Simulation summary

## NiHfP [#187]
DFT-PBEsol results
density of states N(E) averaged over approximately E_F ± 0.4 eV: 0.492 states/eV per atom

## GaZn2V [#123], neutral Zn antisite on the Ga site, 32-site supercell
rMS-RPBEl results
density of states N(E) averaged over approximately E_F ± 0.4 eV: 0.336 states/eV per atom

## V4C2PS [P-6m2], neutral S vacancy, 32-atom cell
r2SCAN-L results
density of states N(E) averaged over approximately E_F ± 0.4 eV: 0.590 states/eV per atom

## Ni3PtGe2 [#99], Ga dopant on a Ge site (next to 5 Ni and 4 Pt), 25% Ga substitution
MS-PBEl results
density of states N(E) averaged over approximately E_F ± 0.4 eV: 0.345 states/eV per atom

## Ba2As [#62], Sn dopant on an As site, on 1 of 8 sublattice sites
DFT-PBEsol results
density of states N(E) averaged over approximately E_F ± 0.4 eV: 0.851 states/eV per atom

## Ge3Si11C2 [#1], B dopant on a C site (next to 4 Si), on 1 of 4 sublattice sites
r2SCAN+SOC results
density of states N(E) averaged over approximately E_F ± 0.4 eV: 0.092 states/eV per atom

## SnV4C2Se [#187], B dopant on a C site, on 1 of 8 sublattice sites
r2SCAN-L results
density of states N(E) averaged over approximately E_F ± 0.4 eV: 0.750 states/eV per atom

## β-AuTi3 [#223], Mn dopant on a Ti site, on 1 of 24 sublattice sites
HISS results
remark: doubtful: the cells may be in different spin or electronic states, so their differences needn't come from the stated change
density of states N(E) averaged over approximately E_F ± 0.4 eV: 0.360 states/eV per atom

## CoRhRuMo [#6]
DFT-PBEsol results
density of states N(E) averaged over approximately E_F ± 0.4 eV: 0.796 states/eV per atom

## ruthenium triiodide (RuI3) [#193], Mn dopant on a Ru site, on 1 of 6 sublattice sites
DFT (LDA) results
density of states N(E) averaged over approximately E_F ± 0.4 eV: 0.895 states/eV per atom
spin polarisation of the electronic states near the Fermi level: 16.09 %
net μ_spin per cell: 1.69 μ_B
largest single-site spin moment (m_max): 3.878 μ_B

## Bi4InTe7 [#164], W dopant on a Bi site (site 1 of 2), 8.33% W substitution
r2SCAN+SOC results
density of states N(E) averaged over approximately E_F ± 0.4 eV: 0.231 states/eV per atom

## Pd5RuNb2 [#55]
r2SCAN-L results
density of states N(E) averaged over approximately E_F ± 0.4 eV: 0.671 states/eV per atom